Simulation summary

Y3Sc4 [C2/m] by r²SCAN → cell volume per atom 28.7 Å3/atom
V4ZnGaC2 [P-6m2] by r²SCAN → cell volume per atom 11.8 Å3/atom
Ca2CuO2Cl [R-3m] by r²SCAN → valence-band separation E_v1 − E_v2 0.00 eV
W5Ir6Pt [Immm] by r²SCAN → W 5d contribution to N(E_F) in states per eV per W atom 0.53, Ir 5d contribution to N(E_F) in states per eV per Ir atom 0.35, Pt 5d contribution to N(E_F) in states per eV per Pt atom 0.49
La2CuZn3Ga4 [P-4m2] by r²SCAN → C_abs/V of a small sphere in water (400–700 nm) 15 μm²/μm³, C_abs/V of a small sphere in water (700–1350 nm) 5.9 μm²/μm³
Rb2PmSmTe4 [P2/m] by r2SCAN+rVV10 shifted to the HSE06 gap (remark: 4f levels left out) → calculated offset of the absorption onset above the band gap 0.76 eV, direct absorption onset at α = 10 μm⁻¹ 2.77 eV, coefficient of direct absorption for 589 nm light 0.00 per μm, limiting efficiency of a 0.5-micrometre-thick solar cell based on the direct absorption spectrum 6.5 %
MgGaCrS4 [Imma] by r²SCAN → net spin moment 0.00 μB/atom
Y2FeIn8 [P4/mmm] by r²SCAN → number of electrons in occupied 5p states per In atom 2.0, occupied In 5p band center relative to the Fermi level -3.28 eV
Na2BiInCl6 [R3] by HSE06 → calculated VBM–CBM gap 3.83 eV
CsLaP4O12 [P21] by r²SCAN → magnitude of e²qQ/h at the La site 45.5 MHz, position of the highest-frequency peak in the lanthanum NQR spectrum 9.01 MHz
Ta6Fe7 mu phase by r²SCAN → number of electrons in occupied 5d states per Ta atom 4.1, occupied Ta 5d band center relative to the Fermi level -2.36 eV, number of electrons in occupied 3d states per Fe atom 6.7, occupied Fe 3d band center relative to the Fermi level -2.62 eV
C16H15 [P-1] by r2SCAN + spin-orbit coupling → band gap E_g including spin-orbit coupling (r2SCAN) 1.15 eV
Y4MgMn3O12 [P-1] by r2SCAN+U → saturation magnetisation μ_0M_s 0.58 T
RbMn4S8 [R-3m] by r²SCAN → number of electrons in occupied 4p states per Rb atom 6.0, occupied Rb 4p band center relative to the Fermi level -11.52 eV, number of electrons in occupied 3d states per Mn atom 5.3, occupied Mn 3d band center relative to the Fermi level -3.92 eV, number of electrons in occupied 3p states per S atom 4.7, occupied S 3p band center relative to the Fermi level -3.60 eV
K2LiCdF6 [Fm-3m] by r²SCAN → optical reflectivity R at 450 nm 8 %, optical reflectivity R at 550 nm 7 %, optical reflectivity R at 633 nm 2 %, optical reflectivity R at 650 nm 1 %
Sr2AuZn7 [P-4m2] by r²SCAN → unscreened Drude plasma energy 5.41 eV, minimum unscreened plasma energy over polarizations 4.58 eV, lowest plasmon frequency 10.40 eV, localised surface plasmon Q factor (−ε_1/ε_2) for 633 nm light 1.2, solar-weighted absorptance of an optically thick sample 25 %, fraction of daylight transmitted by a 10-nm-thick film 31 %
ScRu2RhC [P4/mmm] by r²SCAN → imaginary part of the dielectric constant due to interband transitions at 3 eV 27, imaginary part of the dielectric constant due to interband transitions at 5 eV 9.1
Sm3OSF5 [Pm] by r²SCAN → number of electrons in occupied 2p states per F atom 5.5, occupied F 2p band centre relative to the VBM -4.52 eV
CsCdAuS2 [Cmme] by r2SCAN+rVV10 → electric field gradient (EFG) V_zz at cesium nuclei 3.10 ×10²¹ V/m², Cs-site field-gradient asymmetry parameter 0.06, magnitude of e²qQ/h at the Cs site 0.257 MHz, position of the highest-frequency peak in the cesium NQR spectrum 0.055 MHz, electric field gradient (EFG) V_zz at cadmium nuclei 5.83 ×10²¹ V/m², Cd-site field-gradient asymmetry parameter 0.02
NbCo2Ru [P4/mmm] by r²SCAN → distance between the nearest cobalt and ruthenium atoms 2.64 Å, distance between the nearest niobium and cobalt atoms 2.64 Å
ScZrZn2Ga2 [P-3m1] by r²SCAN → distance between the nearest zinc and gallium atoms 2.46 Å, distance between the nearest scandium and gallium atoms 2.94 Å, distance between the nearest zirconium and zinc atoms 2.97 Å
NiPuF6 [R-3] by r2SCAN+U → magnitude of the spin contribution to the nickel magnetic moment in the presence of SOC 1.75 Bohr magnetons, magnitude of the spin contribution to the plutonium magnetic moment in the presence of SOC 3.33 Bohr magnetons, total spin mag. moment incl. SO coupling 1.84 μB per formula unit
Tm6Zn23 [Fm-3m] by r²SCAN → bulk elastic modulus 90 GPa
scheelite-type NaLaW2O8 [I-4] by r²SCAN → average electron effective mass 2.40 mₑ